Computed values

[r2SCAN+rVV10] Si(100)-(2×1), with one Cl on each dimer atom, Si atom (in SiH3; bonded to 3 H, and to Cl of the surface) of reacted Si2H6 (split into ClH3Si (with Cl from the slab, with no bond to the surface) and SiH3 (on Si)), coverage 0.85 per nm² (remark: other products may be lower): bond length Si-H = 1.48 Å, bond length Si-Cl (to the surface) = 2.05 Å, height above the adsorbate-free surface's top heavy atom = 2.6 Å